tetragonal YB4 (yttrium boride) (P4/mbm), N_B (site 1 of 3), site fraction 1/32; LDA; density of states within about 0.4 eV of the Fermi level: 0.133 states/eV per atom
rhombohedral Be3Nb intermetallic (R-3m), vanadium atom occupying a Nb lattice site (16-fold site), site fraction 1/12; AM05; density of states within about 0.4 eV of the Fermi level: 0.336 states/eV per atom
trigonal Sr2Zn6Sn3 intermetallic (P31m); PBEsol; density of states within about 0.4 eV of the Fermi level: 0.248 states/eV per atom
hcp Fe (P63/mmc), Ni_Fe, site fraction 1/36; PBEsol (remark: doubtful: it relaxed to a cell whose proportions differ from the given one's by over 8%); density of states within about 0.4 eV of the Fermi level: 1.240 states/eV per atom; spin polarisation near the Fermi level: 1.38 %; net spin moment of the cell: 1.309 μB; largest spin moment on one atom: 0.888 μB